Computed values

transition-state theory on rev-vdW-DF2 predicts that a single Y adatom on clean RuAl(110) (remark: the same calculation in r2SCAN+rVV10 missed its lab check on barriers) has a surface-diffusion hop rate per path, second-lowest-barrier direction, 25 °C of 0.064 s⁻¹, a surface-diffusion hop rate per path, second-lowest-barrier direction, 100 °C of 33 s⁻¹, a surface-diffusion hop rate per path, second-lowest-barrier direction, 250 °C of 42000 s⁻¹ and a surface-diffusion hop rate per path, second-lowest-barrier direction, 400 °C of 2.2e+06 s⁻¹. transition-state theory on RPBE with r2SCAN+rVV10's prefactor predicts that one adsorbed P atom on an Cu(110) substrate (remark: the same calculation in r2SCAN+rVV10 missed its lab check on barriers) has a surface-diffusion hop rate per path, second-lowest-barrier direction, 25 °C of 3.4e-12 s⁻¹, a surface-diffusion hop rate per path, second-lowest-barrier direction, 100 °C of 2.3e-07 s⁻¹, a surface-diffusion hop rate per path, second-lowest-barrier direction, 250 °C of 0.076 s⁻¹ and a surface-diffusion hop rate per path, second-lowest-barrier direction, 400 °C of 86 s⁻¹. transition-state theory on PBEsol predicts that one adsorbed Ta atom on an Ir(110) substrate (remark: the same calculation in r2SCAN+rVV10 missed its lab check on barriers) has a surface-diffusion hop rate per path, second-lowest-barrier direction, 25 °C of 1.6e-25 s⁻¹, a surface-diffusion hop rate per path, second-lowest-barrier direction, 100 °C of 4.4e-18 s⁻¹, a surface-diffusion hop rate per path, second-lowest-barrier direction, 250 °C of 1.3e-09 s⁻¹ and a surface-diffusion hop rate per path, second-lowest-barrier direction, 400 °C of 6.4e-05 s⁻¹. transition-state theory on PBEsol gives one adsorbed Cl atom on an Mo(100) substrate (remark: the same calculation in r2SCAN+rVV10 missed its lab check on barriers) a surface-diffusion hop rate per path, second-lowest-barrier direction, 25 °C of 3.1e+09 s⁻¹, a surface-diffusion hop rate per path, second-lowest-barrier direction, 100 °C of 1.2e+10 s⁻¹, a surface-diffusion hop rate per path, second-lowest-barrier direction, 250 °C of 5.9e+10 s⁻¹ and a surface-diffusion hop rate per path, second-lowest-barrier direction, 400 °C of 1.4e+11 s⁻¹. transition-state theory on r2SCAN+rVV10 predicts that a single P adatom on bare monoclinic HfO2(-111) (remark: this method missed its lab check on barriers) has a surface-diffusion hop rate per path, second-lowest-barrier direction, 25 °C of 5.6e-13 s⁻¹, a surface-diffusion hop rate per path, second-lowest-barrier direction, 100 °C of 5.5e-08 s⁻¹, a surface-diffusion hop rate per path, second-lowest-barrier direction, 250 °C of 0.027 s⁻¹ and a surface-diffusion hop rate per path, second-lowest-barrier direction, 400 °C of 39 s⁻¹. transition-state theory on rev-vdW-DF2 gives a single Si adatom on bare RuO2(110) (remark: the same calculation in r2SCAN+rVV10 missed its lab check on barriers) a surface-diffusion hop rate per path, second-lowest-barrier direction, 25 °C of 7.5e-11 s⁻¹, a surface-diffusion hop rate per path, second-lowest-barrier direction, 100 °C of 2.7e-06 s⁻¹, a surface-diffusion hop rate per path, second-lowest-barrier direction, 250 °C of 0.42 s⁻¹ and a surface-diffusion hop rate per path, second-lowest-barrier direction, 400 °C of 320 s⁻¹. transition-state theory on PBEsol with r2SCAN+rVV10's prefactor predicts that a single Al atom adsorbed on the bare (-111) surface of monoclinic ZrO2 (remark: the same calculation in r2SCAN+rVV10 missed its lab check on barriers) has a surface-diffusion hop rate per path, second-lowest-barrier direction, 25 °C of 1.2e-06 s⁻¹, a surface-diffusion hop rate per path, second-lowest-barrier direction, 100 °C of 0.0078 s⁻¹, a surface-diffusion hop rate per path, second-lowest-barrier direction, 250 °C of 180 s⁻¹ and a surface-diffusion hop rate per path, second-lowest-barrier direction, 400 °C of 47000 s⁻¹. transition-state theory on RPBE with PBEsol's prefactor predicts that one adsorbed V atom on an Rh(110) substrate (remark: the same calculation in r2SCAN+rVV10 missed its lab check on barriers; the adatom is metastable, as it's lower once it enters or rearranges the surface; functionals disagree on its spin) has a surface-diffusion hop rate per path, second-lowest-barrier direction, 25 °C of 6.8e-09 s⁻¹, a surface-diffusion hop rate per path, second-lowest-barrier direction, 100 °C of 8.1e-05 s⁻¹, a surface-diffusion hop rate per path, second-lowest-barrier direction, 250 °C of 3.6 s⁻¹ and a surface-diffusion hop rate per path, second-lowest-barrier direction, 400 °C of 1300 s⁻¹. transition-state theory on rev-vdW-DF2 with r2SCAN+rVV10's prefactor gives a single Mg adatom on clean NiAl(110) (remark: the same calculation in r2SCAN+rVV10 missed its lab check on barriers) a surface-diffusion hop rate per path, second-lowest-barrier direction, 25 °C of 11000 s⁻¹, a surface-diffusion hop rate per path, second-lowest-barrier direction, 100 °C of 550000 s⁻¹, a surface-diffusion hop rate per path, second-lowest-barrier direction, 250 °C of 5e+07 s⁻¹ and a surface-diffusion hop rate per path, second-lowest-barrier direction, 400 °C of 6.1e+08 s⁻¹. transition-state theory on PBEsol predicts that one adsorbed Sb atom on an W(211) substrate (remark: the same calculation in r2SCAN+rVV10 missed its lab check on barriers) has a surface-diffusion hop rate per path, second-lowest-barrier direction, 25 °C of 6.7e-13 s⁻¹, a surface-diffusion hop rate per path, second-lowest-barrier direction, 100 °C of 5.4e-08 s⁻¹, a surface-diffusion hop rate per path, second-lowest-barrier direction, 250 °C of 0.021 s⁻¹ and a surface-diffusion hop rate per path, second-lowest-barrier direction, 400 °C of 26 s⁻¹. transition-state theory on r2SCAN+rVV10 gives a single Al adatom on Si(100)-(2×1), with one OH and one H on each dimer, and every OH on the same side of the row (remark: this method missed its lab check on barriers; the adatom is only metastable, as it can react with the surface; may depend on the cell and k-mesh) a surface-diffusion hop rate per path, second-lowest-barrier direction, 25 °C of 0.69 s⁻¹, a surface-diffusion hop rate per path, second-lowest-barrier direction, 100 °C of 310 s⁻¹, a surface-diffusion hop rate per path, second-lowest-barrier direction, 250 °C of 330000 s⁻¹ and a surface-diffusion hop rate per path, second-lowest-barrier direction, 400 °C of 1.6e+07 s⁻¹. transition-state theory on HSE06//r2SCAN+rVV10 with r2SCAN+rVV10's prefactor predicts that a lone Na adatom on bare anatase TiO2(101) (remark: the same calculation in r2SCAN+rVV10 missed its lab check on barriers; the program warned about an electronic state) has a surface-diffusion hop rate per path, second-lowest-barrier direction, 25 °C of 3.4e-05 s⁻¹, a surface-diffusion hop rate per path, second-lowest-barrier direction, 100 °C of 0.10 s⁻¹, a surface-diffusion hop rate per path, second-lowest-barrier direction, 250 °C of 1000 s⁻¹ and a surface-diffusion hop rate per path, second-lowest-barrier direction, 400 °C of 160000 s⁻¹. transition-state theory on r2SCAN+rVV10 predicts that a single Sn adatom on the bare wurtzite ZnO(10-10) surface (remark: this method missed its lab check on barriers; the adatom is metastable, as it's lower once it enters or rearranges the surface; assumes that the spin changes freely along the path) has a surface-diffusion hop rate per path, second-lowest-barrier direction, 25 °C of 8.8e-11 s⁻¹, a surface-diffusion hop rate per path, second-lowest-barrier direction, 100 °C of 3.9e-06 s⁻¹, a surface-diffusion hop rate per path, second-lowest-barrier direction, 250 °C of 0.79 s⁻¹ and a surface-diffusion hop rate per path, second-lowest-barrier direction, 400 °C of 690 s⁻¹. transition-state theory on r2SCAN+rVV10 predicts that a single Ga adatom on clean NiSi(010) (Pnma setting with b as the shortest axis) (remark: this method missed its lab check on barriers; probably depends on the cell's size; the thin slab distorts; the surface is metastable, as it has a lower form) has a surface-diffusion hop rate per path, second-lowest-barrier direction, 25 °C of 1.6e-05 s⁻¹, a surface-diffusion hop rate per path, second-lowest-barrier direction, 100 °C of 0.055 s⁻¹, a surface-diffusion hop rate per path, second-lowest-barrier direction, 250 °C of 590 s⁻¹ and a surface-diffusion hop rate per path, second-lowest-barrier direction, 400 °C of 100000 s⁻¹. transition-state theory on PBEsol with r2SCAN+rVV10's prefactor predicts that a single Al adatom on clean GaAs(110) (remark: the same calculation in r2SCAN+rVV10 missed its lab check on barriers) has a surface-diffusion hop rate per path, second-lowest-barrier direction, 25 °C of 0.78 s⁻¹, a surface-diffusion hop rate per path, second-lowest-barrier direction, 100 °C of 290 s⁻¹, a surface-diffusion hop rate per path, second-lowest-barrier direction, 250 °C of 240000 s⁻¹ and a surface-diffusion hop rate per path, second-lowest-barrier direction, 400 °C of 1e+07 s⁻¹. transition-state theory on HSE06//r2SCAN+rVV10 with r2SCAN+rVV10's prefactor gives a single Sn adatom on clean InAs(110) (remark: the same calculation in r2SCAN+rVV10 missed its lab check on barriers; the adatom is metastable, as it's lower once it enters or rearranges the surface) a surface-diffusion hop rate per path, second-lowest-barrier direction, 25 °C of 0.029 s⁻¹, a surface-diffusion hop rate per path, second-lowest-barrier direction, 100 °C of 17 s⁻¹, a surface-diffusion hop rate per path, second-lowest-barrier direction, 250 °C of 23000 s⁻¹ and a surface-diffusion hop rate per path, second-lowest-barrier direction, 400 °C of 1.3e+06 s⁻¹.